With r²SCAN, we obtain for BaAgF₆ in R3̄m a formation energy per atom of -2.2 eV/atom.